formula & symmetry & case & functional & work function Φ [eV] \\
\hline
Zr$_2$Ti$_3$Ge$_4$(010) slab & P2$_1$/c & 3.4 Å film & HSEsol & 3.45 \\
MgZrRh & P4/nmm & (100) surface, 13.0 Å film & HSE06 & 3.87 \\